DFT results

YNbO4 (No. 115) | SCAN (remark: doubtful) | average electron effective mass 0.70 mₑ
Ba2ZrPbO6 (No. 87), +0.8% (001) biaxial strain | DFT (PBEsol) | average electron effective mass 0.37 mₑ
Ba3Zr2O7 (I4/mmm), +4.5% shear strain between [110] and [001] | DFT (PBEsol) | average electron effective mass 0.52 mₑ
orthorhombic BaTiO3, +4.5% [100] uniaxial strain | GLLB-SC | average electron effective mass 1.31 mₑ [experimental value: BaTiO3 (P4mm): electron mass 6.5 m_e (n-type)]
β-Cu2HgI4 (No. 121), +2.4% (100) biaxial strain | DFT (PBEsol) | average electron effective mass 0.15 mₑ
BaSrSnTiO6 (No. 47), +1% [001] uniaxial strain | DFT (PBEsol) | average electron effective mass 0.40 mₑ
AlB3As4 (No. 215), (001)-plane biaxial strain: -4.5%, cell clamped out of plane | DFT-LDA | average electron effective mass 0.31 mₑ
delafossite CuTaN2 (R-3m), -1% uniaxial strain along [1-100] | r2SCAN meta-GGA (remark: doubtful) | average electron effective mass 0.34 mₑ
GeS, sheet, on the lattice of GeSe | DFT (PBE) | average electron effective mass 0.31 mₑ
Sc3YB2N6 (No. 8), -2% (100) biaxial strain | DFT-LDA | average electron effective mass 1.11 mₑ
In8Te2Se3S3 (No. 8) | rev-vdW-DF2 (remark: doubtful: the gap is so narrow that the bands may be inverted) | average electron effective mass 0.06 mₑ
MgCd2Zn3O6 (No. 156), (0001)-plane biaxial strain: +2%, cell clamped out of plane | PBE+D3(BJ) | average electron effective mass 0.12 mₑ
vacancy-ordered double perovskite Cs2TiCl6, at a pressure of 2 GPa | DFT (PBE) | average electron effective mass 2.58 mₑ
W3MoS2Se6 (No. 6) | PBE+D3(BJ) (remark: doubtful) | average electron effective mass 0.49 mₑ
cinnabar (HgS) (P3221), -2.25% biaxial strain in the (10-10) plane | r2SCAN+D3(BJ) | average electron effective mass 0.53 mₑ [experimental value: unstrained HgS (β, F-43m): electron mass 0.028 m_e]
orthorhombic Ca3NAs | DFT (PBEsol) | average electron effective mass 0.32 mₑ